| Formula | Symmetry | Case | experimental value | Theory | Remark | Result |
|---|---|---|---|---|---|---|
| NbO₆V₂ | P1 | - | - | r²SCAN+U | - | modulus of rigidity 73 GPa; E-modulus 187 GPa |
| ordered Cd₀.₅Zn₀.₅Te | I4̄2d | - | - | DFT-HSE06 | - | calculated lowest direct bandgap 1.88 eV |
| Co | Fm-3m | - | formation enthalpy 0.11 kcal/mol (β, fcc, 298 K, relative to α hexagonal Co) | r²SCAN+rVV10 | - | formation enthalpy 0.00 eV per atom |
| Sr2RhCu | R3m | - | - | DFT-r2SCAN | - | bulk modulus B0 27 GPa |
| (311̄) P₃SbSn₂Zn₂ surface | C2 | - | - | r²SCAN+rVV10 | may be polar | surface energy σ 0.86 J/m² |
| Li₁₈O₃₆Ta₁₇Tc | P3m1 | - | - | DFT-r2SCAN | - | modulus of rigidity 113 GPa; E-modulus 277 GPa |
| InN₄Zr₆ | Cmcm | - | - | DFT (LDA) | - | formation enthalpy -1.62 eV per atom |
| Ba₄InO₈Sb | Cmmm | - | - | DFT-r2SCAN | - | ρ 6.54 g cm⁻³; energy above the convex hull of competing phases -55 meV per atom; cohesive energy Ec 5.12 eV per atom |
| BiZnO3 | R3 | (10-14) surface | - | DFT-r2SCAN | - | surface energy σ 0.59 J/m² |
| LaPtAl4 | Cmcm | - | - | r²SCAN+rVV10 | - | mean atomic volume 19.4 Å³ per atom |
| Al₂Se₆Zn₃ | C2 | - | - | DFT-HSE06 | - | calculated lowest direct bandgap 2.88 eV |
| (100) Hg₂S₃Zn surface | Cmc2₁ | - | - | band alignment (HSE06, as a correction to r²SCAN+rVV10) | - | band-edge margin for hydrogen production at pH 7 with the HSE06 hybrid functional -0.95 eV; HSE06 driving force for water oxidation at pH 7 1.01 eV; limiting overpotential available for splitting neutral water on the most stable crystal face at the HSE06 level -0.95 eV |